- Ta-Nb-Ir compound TaNbIr [I4mm, #107]: r2SCAN theoretical density 15.36 g cm⁻³, E_compound − E_competing phases 243 meV/atom, cohesive energy 7.50 eV per atom, N(E_F) 0.80 per eV per atom
- calcium zinc hafnium oxide CaZnHf2O6 [R-3, #148]: r2SCAN theoretical density 7.42 g cm⁻³, E_compound − E_competing phases 80 meV/atom, cohesive energy 6.55 eV per atom
- Nb4TiSi2Sb [I4/mcm, #140]: r2SCAN theoretical density 7.35 g cm⁻³, cohesive energy 5.97 eV per atom, N(E_F) 0.455 per eV per atom
- Zr16N17 [P-3m1]: r2SCAN theoretical density 6.85 g cm⁻³, E_compound − E_competing phases 68 meV/atom, cohesive energy 7.08 eV per atom, N(E_F) 0.29 per eV per atom
- manganese iron cobalt silicide MnFe4Co6Si [C2/m, #12]: r2SCAN theoretical density 8.05 g cm⁻³, E_compound − E_competing phases 24 meV/atom, cohesive energy 4.86 eV per atom, N(E_F) 0.19 per eV per atom
- Li3Sb2P3O12 [P2_1/c, #14]: r2SCAN theoretical density 3.49 g cm⁻³, E_compound − E_competing phases 45 meV/atom, cohesive energy 4.91 eV per atom
- BiSiBO5 [P3_1, #144]: r2SCAN theoretical density 6.12 g cm⁻³, E_compound − E_competing phases 37 meV/atom, cohesive energy 5.74 eV per atom
- La2TeS2 [I-42d, #122]: r2SCAN+rVV10 theoretical density 5.58 g cm⁻³, E_compound − E_competing phases 120 meV/atom, cohesive energy 5.65 eV per atom
- rubidium bismuth hafnium sulfide Rb2Bi2Hf3S10 [C2/m, #12]: r2SCAN+rVV10 theoretical density 4.98 g cm⁻³, cohesive energy 4.76 eV per atom
- Ag2Ge13O24 [P2_1/c, #14]: PBEsol theoretical density 6.27 g cm⁻³, E_compound − E_competing phases 30 meV/atom, N(E_F) 0.01 per eV per atom
- Ti-Rh-Au compound Ti6Rh4Au3 [I4/mmm, #139]: r2SCAN theoretical density 10.50 g cm⁻³, cohesive energy 5.27 eV per atom, N(E_F) 0.702 per eV per atom
- Mg3SeS2 [Cmcm, #63]: r2SCAN+rVV10 theoretical density 3.24 g cm⁻³, E_compound − E_competing phases 36 meV/atom, cohesive energy 3.97 eV per atom
- lutetium niobium nitride Lu2Nb3N [P4/nmm, #129]: r2SCAN theoretical density 9.89 g cm⁻³, E_compound − E_competing phases 72 meV/atom, cohesive energy 6.08 eV per atom, N(E_F) 0.99 per eV per atom
- scandium titanium silicide ScTi2Si6 [Cmcm, #63]: r2SCAN theoretical density 3.81 g cm⁻³, E_compound − E_competing phases 26 meV/atom, cohesive energy 5.13 eV per atom, N(E_F) 0.29 per eV per atom
- Mg-Co-Al compound MgCo8Al7 [Pm-3m, #221]: revTPSS theoretical density 6.23 g cm⁻³, N(E_F) 0.22 per eV per atom
- Fe8CuBa7As16O44 [Pm, #6]: r2SCAN+U theoretical density 4.59 g cm⁻³, E_compound − E_competing phases 28 meV/atom